Calculated properties

crystal & space group & system & method & result \\
\hline
monoclinic ZrO$_{2}$ & - & H$_{\mathrm{i}}$–Ta$_{\mathrm{Zr}}$, defect charge 0, C1 point symmetry & RPBE at r2SCAN's lattice & length of the defect's H-Ta bond 1.774 Å \\
HfZrO4 & Pc & Ta on Hf's site next to interstitial H, polar orthorhombic phase, Hf and Zr in alternate (001) planes, charge -2, C1 symmetry & r2SCAN & length of the defect's H-Ta bond 1.791 Å; total spin moment m$_{spin}$ 0 Bohr magnetons \\